{"formula": "dehydrated amorphous SiO₂ with 1.4 free OH groups per nm² and strained, exposed Si atoms", "case": "MoCl5 adsorbed, 1.45 nm² periodic slab model", "xc": "transition-state theory on optB88-vdW//r2SCAN+rVV10", "remark": "not checked against measurements; one patch of a glass that a learned potential made; the slab has a lower form", "Arrhenius Ea for molecular desorption at 250 °C [eV]": 0.91, "base-10 logarithm of the rate constant for desorption of the intact molecule in s⁻¹ at 150 °C": 7.4, "base-10 logarithm of the rate constant for desorption of the intact molecule in s⁻¹ at 250 °C": 9.5, "base-10 logarithm of the rate constant for desorption of the intact molecule in s⁻¹ at 350 °C": 10.9, "base-10 logarithm of the rate constant for desorption of the intact molecule in s⁻¹ at 450 °C": 11.8}
{"formula": "Ga-substituted anatase TiO₂ with 2 Ga on the Ti sublattice and 1 vacancy on the O sublattice per 16 f.u.", "case": "stress-free P2/m cell, most stable atomic arrangement found, axes from the ideal anatase unit cell (a ≤ b)", "xc": "PBEsol on r2SCAN+rVV10 geometries", "remark": "this method missed its lab check; its symmetry isn't settled", "high-frequency dielectric constant along a": 6.30, "high-frequency dielectric constant along b": 5.95, "high-frequency dielectric constant along c": 5.82}
{"formula": "amorphous oxide with a metal composition of In:Ga:Zn = 2:1:2", "case": "O atom (bonded to 2 In and 1 Zn at 1.96 to 2.11 Å), pristine, quenched model 4", "xc": "r2SCAN with semicore states", "remark": "such values missed their lab check; a learned potential made the glass; the sign means little, as η is near 1", "electric quadrupole coupling constant C_Q of the O-17 nucleus [MHz]": -4.29}
{"formula": "the gas-phase reaction GeH2I2 → GeHI2 + H", "xc": "ωB97M(2)//PBE0-D3(BJ)", "reaction enthalpy for bond cleavage at 298 K [kJ mol⁻¹]": 323.7}
{"formula": "wurtzite AlN with Gd on 33.3% of the cation sites", "case": "(0001) film at +2% biaxial strain, one quasi-random Al32Gd16N48 cell", "xc": "r²SCAN", "remark": "the same calculation in r2SCAN+rVV10 missed its lab check", "ε∞ perpendicular to c": 5.41, "high-frequency dielectric constant parallel to the c axis": 5.45}
{"formula": "OH-terminated m-HfO₂(-111) (terminal OH: 2.3 nm⁻², bridging OH: 2.3 nm⁻²)", "case": "Cl atom (in Cl2HHfO; bonded to Hf) of the adsorbed product of the step O-HfCl3* + H2O → O-HfCl2(OH)* + HCl (earlier: HfCl4 binds at O-H and loses Cl as HCl), θ = 0.76 nm⁻²", "xc": "r2SCAN ΔSCF on r2SCAN+rVV10 geometries", "remark": "not checked against measurements; the product may have lower forms", "ΔEB(Cl 2p3/2) relative to Hf-bonded Cl in HfCl₄ gas [eV]": -2.24, "Cl 2p3/2 binding-energy shift excluding final-state relaxation, relative to Cl bound to Hf in gaseous HfCl₄ [eV]": -1.34, "Cl 2p3/2 BE shift due to final-state effects, referenced to Cl bound to Hf in HfCl₄ vapor [eV]": -0.90}
{"formula": "Rh3 Se8", "sg": "R-3", "case": "r2SCAN lattice parameters and atomic positions", "xc": "LAK", "⟨vF⟩ [×10⁵ m/s]": 4.13}
{"formula": "am-InGaZnO₄", "case": "O atom (bonded to 2 In and 3 Zn; to 1 In and 3 Zn without the defect; 3.28 Å from the defect) at interstitial H (charge -1; as a hydroxyl; nearest metals Zn at 2.4 Å, Zn at 2.5 Å, Ga at 2.5 Å, Ga at 2.5 Å and In at 2.8 Å)", "xc": "LAK on r2SCAN geometries", "remark": "such values missed their lab check; a learned potential made the glass; metals trap two of the electrons, and in HSE06 such forms are almost never as stable as charge +1", "electric quadrupole coupling constant C_Q of the O-17 nucleus [MHz]": 2.56}
{"formula": "the reaction Al(CH3CH(CH2)CH3)* + H* → Al* + CH3CH(CH3)CH3* on Al-terminated Al3Ti(110)", "xc": "RPBE//rev-vdW-DF2", "remark": "this method puts whole depositions too far uphill", "ΔE_rxn (species adsorbed separately) [eV]": -0.28}
{"formula": "Si0.5Ge0.5(100), with OH on each dimer's Si and H on its Ge, on alternate sides of the row, after replacing 3.3 OH per nm² by Cl", "case": "reaction OH(surface) + 1/2 Cl2(g) → Cl(surface) + 1/2 O2(g) + 1/2 H2(g), 1.23 nm² cell", "xc": "r2SCAN+rVV10", "remark": "this method missed its lab check on metals; one random arrangement of the alloy", "cumulative average reaction energy up to this coverage, starting from zero [eV]": 1.30}
{"formula": "Pca21-Zr₀.₇₅Hf₀.₂₅O₂ 90° domain wall (head-to-tail, (101) plane)", "case": "a twin that exchanges a and c, by the operation (c,-b,a), cations ordered with one Hf in each 12-atom cell", "xc": "r2SCAN+rVV10", "d_mean(Hf) inside a domain [Å]": 2.145, "d_mean(Zr) inside a domain [Å]": 2.160, "mean Zr bond length at the domain wall [Å]": 2.169, "mean Hf bond length at the domain wall [Å]": 2.136, "d_mean(Hf) at the domain-wall-motion transition state [Å]": 2.183, "d_mean(Zr) at the domain-wall-motion transition state [Å]": 2.168}
{"formula": "SiO2 on Si(001)", "case": "Si dangling bond (backed by three Si, a model of the Pb1 centre) near the interface, 0.6 Å into the Si from interface 2, total charge 0, reaction: Si-H → bare Si + H in a nearby bond", "xc": "HISS + transition-state theory with a kT/h prefactor", "remark": "one path at one site in one model; the same calculation in HSE06 missed its lab check", "log10 of the zero-point-energy-corrected forward reaction frequency in Hz (s⁻¹) at 125 °C": -23.1, "log10 of the zero-point-energy-corrected forward reaction frequency in Hz (s⁻¹) at 400 °C": -8.2, "log10(k_rev/s⁻¹) with zero-point energy correction at 125 °C": 3.8, "log10(k_rev/s⁻¹) with zero-point energy correction at 400 °C": 7.8}
{"formula": "amorphous Ga-Zn oxide (Ga:Zn = 5:1)", "case": "O atom (bonded to 3 Ga; 3.31 Å from the defect) at an O vacancy (charge +2; the missing O was bonded to 2 Ga and 2 Zn; nearest metals Ga at 2.2 Å, Ga at 2.4 Å, Zn at 2.5 Å, Zn at 2.7 Å and Ga at 3.0 Å)", "xc": "HSE06 on r2SCAN geometries", "remark": "such values missed their lab check; a learned potential made the glass; includes a lasting rearrangement of the glass", "electric quadrupole coupling constant C_Q of the O-17 nucleus [MHz]": 6.04}
{"formula": "defective monoclinic HfO₂ (P21/c) containing non-charge-compensated O vacancies, 6.25% of O sites", "case": "Hf₃₂O₆₀ supercell, cell shape and volume relaxed to zero stress", "xc": "HSE06", "remark": "not checked against measurements", "calculated electronic band gap (counting any defect levels) [eV]": 1.58}
{"formula": "N diffusion away from the bulk at the Al-terminated RuAl(100) surface", "case": "1.4 N atoms/nm², from the lowest-energy site at a depth of 2.15–4.3 Å to the lowest-energy site within 2.15 Å below the surface", "xc": "rev-vdW-DF2", "remark": "not checked against measurements", "overall ΔE‡ (no ZPE correction) [eV]": 2.47, "ΔE_ZPE (transition state minus initial state) [eV]": -0.04, "pre-exponential factor k0 of the rate coefficient at 300 °C [s⁻¹]": 1e+13}
{"formula": "Be in place of Al at the 180° domain wall on (21-30) in wurtzite AlN", "case": "an IDB* with a kink every 2½ cells, whose step moves those kinks, charge -1, one defect per 82 Å² of wall", "xc": "r2SCAN+rVV10", "min. Be bond length (most stable DW site) [Å]": 1.80, "Bader atomic charge of Be in the minimum-energy configuration at the domain wall [e]": 1.73, "distance from Be to its nearest bonded neighbour in the preferred domain [Å]": 1.82, "QTAIM (Bader) net charge of Be in its favored domain [e]": 1.73}